Computed values

Compound  System  Method  Remark  d_O-Ru [Å]  Δz above the uppermost heavy atom of the adsorbate-free surface [Å]
pristine aluminum (111) substrate  O atom (in O3Ru; bonded to Ru) of reacted RuO4 (split into O3Ru (on Al) and O (on Al)), surface coverage 0.91 nm⁻²  r²SCAN+rVV10  other products may be lower  1.69  2.9